DFT results

Formula & Symmetry & System & Theory & Calculated band gap [eV] \\
\hline
MnTc2O8 & C2/m & - & r²SCAN+rVV10 & 1.30 \\
Ba3Nb1.5As0.5O8 & R-3m & random alloy & HSE06 hybrid DFT & 6.24 \\
Cu$_{2}$ZnSi$_{0.375}$Ge$_{0.625}$S$_{4}$ & Pmn2$_{1}$ & random mixed crystal & HSE06 hybrid DFT & 2.01 \\
Hg$_{0.255}$Mg$_{0.745}$S & F-43m & random mixed crystal & HSE06 hybrid DFT & 2.82 \\
Sb0.25Bi1.75Se3 & Pnma & random alloy & HSE06 hybrid DFT & 1.50 \\
WS1.879Te0.121 & R3m & random alloy & HSE06 hybrid DFT & 1.61 \\
WMoTe4 & Cm & - & r²SCAN+rVV10 & 0.00 \\
In$_{0.375}$Ga$_{0.625}$Se & R3m & random mixed crystal & HSE06 hybrid DFT & 1.52 \\